First-principles data

- the gas-phase ligand exchange SiF4 + SiH3N(CH3)2 → SiF3N(CH3)2 + SiH3F: ωB97X-D3(BJ) ΔS‡ (298 K, 1 bar, singlet path, vs. separated reactants) -185.4 J/(mol K), zero-point energy of the singlet transition state relative to the separated reactants 9.4 kJ/mol
- gaseous Ru(NMe2)2⁻, quartet, anion of: bis(dimethylamido)ruthenium: r2SCAN-D4//ωB97X-D3(BJ) (remark: a ground state's spin is unsure) E_elec(S = 1/2) − E_elec(S = 3/2) 0.02 eV
- Nb (niobium), DFT-r2SCAN optimised crystal structure: LAK + Boltzmann transport with a constant mean free path (remark: not checked against measurements) transverse orbital magnetoresistance Δρ/ρ at Bλ = 100 T nm (averaged over three axes) 0.17 %, transverse orbital magnetoresistance Δρ/ρ at Bλ = 1000 T nm (averaged over three axes) 9.0 %, longitudinal orbital magnetoresistance Δρ/ρ at Bℓ = 100 T nm, averaged over three axes 0.082 %, longitudinal orbital magnetoresistance Δρ/ρ at Bℓ = 1000 T nm, averaged over three axes 2.9 %
- Co₂Al₉ (space group P2₁/c), crystal structure from r²SCAN, cell edges a, b, c in order of increasing length: HSE06 hybrid DFT average Fermi velocity 6.46 ×10⁵ m/s